First-principles data

MACE-MPA-0 (machine-learned potential) run on rhombohedral Co₃Cu₃Sn₂ (space group R-3m) finished: elastic constant C44 = 33.15 GPa, Poisson's ratio (Hill) = 0.397, longitudinal sound speed in the polycrystalline material = 4.557 km s⁻¹, polycrystalline shear wave velocity = 1.887 km s⁻¹, Debye characteristic temperature from elastic data = 267.3 K
PBEsol run on hexagonal ZrMn₆Al₃As₃ (space group P-6m2) finished: lattice parameter a = 4.998 angstrom, c = 8.266 angstrom, mass density = 6.747 g cm⁻³, mean distance to the closest neighbouring atom = 2.532 angstrom, shortest As–X distance (X in the first shell) = 2.493 angstrom, longest As bond length in the first coordination shell = 2.835 angstrom
r²SCAN run on KNaI2 (space group R-3m), +3% biaxial strain in the (0001) plane, other dimensions held finished: E_strain = 6.187 meV/atom, mean biaxial stress (tension positive) = 0.817 GPa
PET-OMAD-S (machine-learned potential) run on monoclinic Cd₆SSe₂Te₃ (space group C2) finished: min. optical phonon freq. at Γ (imag. as negative) = 28.84 cm⁻¹